1. rhombohedral ordered In0.875Ga0.125Se [No. 160], ultrathin sheet, 2-layer: HSE06+D3 cleavage energy 0.2 J/m²
2. Ti2CSb [R-3m], (11-20) surface, 4.8 Å film: r2SCAN+rVV10 γ_surf 2.0 J/m²
3. orthorhombic CoSiZr [No. 62], (001) surface plane, film 14.1 angstroms in thickness: r2SCAN DOS within ~0.2 eV of EF 0.775 states/eV per atom
4. Mn2InTaO6 [R3], N substituting for O (site 1 of 2), 1 in 24: HSE06 calculated largest gap near EF 2.566 eV, calculated ε(lowest unoccupied) − ε(highest occupied) 2.566 eV, net spin magnetic moment per cell 1 μ_B, highest spin magnetic moment among all atomic sites 4.369 μ_B
5. tetragonal AlGaIn2N4 [No. 111], neutral aluminum-on-gallium antisite (AlGa), 32-atom simulation cell, with respect to the elemental phases: HSE06 E_form -1.8 eV
6. monoclinic ordered Ge0.125Si0.875 [No. 8], magnesium substituting for silicon (MgSi) (site 3 of 7), 7.14% Mg-doped: r2SCAN cell length a 13.12 Å, b-axis length 3.886 Å, lattice parameter c 6.729 Å, ⟨dNN⟩ (dopant site, 4-fold coordination) 2.578 Å, change in cell volume per atom 3.693 %
7. trigonal CaGeSr [No. 157], barium substituting for strontium (BaSr), 1 of 9 replaced: SevenNet-l3i5 (machine-learned potential) ΔE_sub 0.1 eV
8. orthorhombic Rh2Si [No. 62], tin substituting for silicon (SnSi), 1 of 8 replaced: LDA DOS within ~0.4 eV of EF 0.688 states/eV per atom
9. Cu3In [P63/mmc]: PBEsol+D3(BJ) DOS within ~0.2 eV of EF 0.322 states/eV per atom
10. hexagonal CHfSbZr [No. 186], neutral hafnium monovacancy (VHf), 32-atom host supercell: r2SCAN DOS within ~0.4 eV of EF 0.447 states/eV per atom
11. orthorhombic CrW [No. 74], (001) surface plane, film 8.5 angstroms in thickness: BLYP DOS within ~0.2 eV of EF 1.003 states/eV per atom
12. cubic Br6Cs2Ta [No. 225], (110) surface plane, film 15.1 angstroms in thickness: PBEsol electron work function 3.8 eV
13. orthorhombic Bi2S2Se [No. 71]: r2SCAN hole eff. mass (directional harmonic avg.) 0.256 m0
14. tetragonal SiTaZr [No. 139], (001) surface plane, film 7.3 angstroms in thickness: HSE03 (remark: doubtful: it includes the strain energy of another functional's geometry) γ_surf 1.8 J/m²
15. monoclinic AuCa2Ge2 [No. 12], (010) surface plane, film 8.9 angstroms in thickness: r2SCAN mean nearest-neighbour distance 2.713 Å, slab thickness d between the centres of the outermost atoms 7.064 Å, min. internuclear distance 2.387 Å
16. Ca2AgZn4Ge3 [P-4m2], neutral Ge vacancy (5-fold site), 30-atom cell: r2SCAN+D3(BJ)-ATM DOS within ~0.4 eV of EF 0.236 states/eV per atom
17. tetragonal Al2Fe5Ga [No. 139], neutral iron monovacancy (VFe) (next to 4 Al, 2 Fe and 2 Ga), 32-atom host supercell: PBEsol mean outward relaxation of the nearest neighbours around the defect -0.075 Å, displacement d_max of the most displaced host atom 0.102 Å
18. cubic InOSr3 [No. 221], silicon substituting for indium (SiIn), 1 of 7 replaced: PBEsol ΔE_sub 0.0 eV
19. trigonal F2MnO6S2 [No. 147], neutral fluorine monovacancy (VF), 33-atom host supercell: HSE06 calculated largest gap near EF 4.203 eV, calculated ε(lowest unoccupied) − ε(highest occupied) 2.092 eV, net spin magnetic moment per cell 14 μ_B, highest spin magnetic moment among all atomic sites 4.566 μ_B
20. monoclinic Ga9Ir2Y3 [No. 12], neutral oxygen interstitial (O_{i}), 28-atom host supercell: TM DOS within ~0.4 eV of EF 0.268 states/eV per atom
21. monoclinic Ag6Mg5Y [No. 10]: r2SCAN cell volume per atom 19 Å³ per atom
22. tetragonal NbSbTa2 [No. 131], neutral niobium monovacancy (VNb), 32-atom host supercell: PBEsol DOS within ~0.4 eV of EF 0.621 states/eV per atom
23. CHf2Tl MAX phase, (10-10) surface plane, film 5.7 angstroms in thickness: r2SCAN γ_surf 2.2 J/m²
24. monoclinic CdHg2S2Se [No. 5], neutral native cadmium interstitial (Cd_{i}), 24-atom simulation cell, with respect to the elemental phases: rVV10 E_form 1.1 eV